First-principles data

Within r2SCAN, Sr3O(O2)2 [Cm] is found to have a ΔE_f of -2.3 eV atom⁻¹.
orthorhombic LuInGa2O6 [Pna2_1, no. 33] was studied in r2SCAN, where its ΔE_f equals -2.5 eV atom⁻¹.
Within r2SCAN, K2Hf2P3F [R-3m] is found to have a ΔE_f of -1.6 eV atom⁻¹.
tetragonal Hg2BrF [I4mm, no. 107] was studied in r2SCAN+rVV10, where its ΔE_f equals -0.8 eV atom⁻¹.
Within r2SCAN, tetragonal Ba2PdWO6 [I4/m, no. 87] is found to have a ΔE_f of -2.4 eV atom⁻¹.
tetragonal MgIn2Te4 (magnesium indium telluride) [I-4, no. 82] was studied in r2SCAN, where its ΔE_f equals -0.6 eV atom⁻¹.
ScNbNi2P16 [P312] was studied in r2SCAN, where its ΔE_f equals -0.4 eV atom⁻¹.
Within r2SCAN, NaBa2IO6 [Fm-3m] is found to have a ΔE_f of -2.0 eV atom⁻¹.
Ca2ZnP2 [Cmc21] was studied in PBEsol, where its ΔE_f equals -1.0 eV atom⁻¹.
Within r2SCAN, orthorhombic BaLaCuS3 [Cmcm, no. 63] is found to have a ΔE_f of -2.0 eV atom⁻¹.
Ca3Pd4Tl4 [I-43m] was studied in r2SCAN, where its ΔE_f equals -0.4 eV atom⁻¹.
Within r2SCAN, trigonal Cs2TlIrBr6 [P-3m1, no. 164] is found to have a ΔE_f of -1.2 eV atom⁻¹.
double perovskite Ba2ScSbO6 was studied in PBE, where its ΔE_f equals -2.7 eV atom⁻¹.
Within r2SCAN, orthorhombic Th2ZnSi2 [Immm, no. 71] is found to have a ΔE_f of -0.6 eV atom⁻¹.
Within r2SCAN, MgCoSi [P4/nmm] is found to have a ΔE_f of -0.3 eV atom⁻¹.
LiHF2 [Pnnm] was studied in r2SCAN, where its ΔE_f equals -2.5 eV atom⁻¹. As measured, LiHF2 (R-3m) has a formation enthalpy of -938.05 kJ/mol, or -2.4306 eV/atom.